At the PET-MAD-S 1.6 (machine-learned potential) level, orthorhombic Cd3Te2Se (Cmc2_1) shows an enthalpy of mixing ΔH_mix from the P63mc end members CdSe and CdTe of 6.187 meV/atom.